Computed values

formula	symmetry	case	method	remark	calculated smallest direct gap [eV]
CuAuF6	No. 148	[0001], [11-20] shear strain component = +1.5%	r2SCAN+SOC	doubtful: the gap is so narrow that the bands may be crossed or inverted	0.371
ZnCd2MgS4	No. 6	-	RS-DDH	-	3.188